compound; symmetry; case; method; surface energy [J/m²]
ZnGa2GeN4; I-42m; (102) surface; r2SCAN+rVV10; 2.26
Nb5Ge3C(21-30) surface; P6_3/mcm; -; DFT (r2SCAN); 2.18
Mn3Co4Al(116) surface; I4/mmm; -; DFT (r2SCAN); 2.42
RaY2O2(001) surface; I4/mmm; -; r2SCAN+rVV10; 0.58